Cd₄Se₂STe (Pmm2, orthorhombic), +3% uniaxial strain parallel to [100] | DFT-PBE | elastic strain energy 3.283 meV per atom | σ (uniaxial, tension positive) 1.234 GPa
Ba₂SrZr₂SnO₉ (P3m1, trigonal), +2% equibiaxial strain in (0001), other strain components zero | DFT-PBE (remark: doubtful) | elastic strain energy 11.64 meV per atom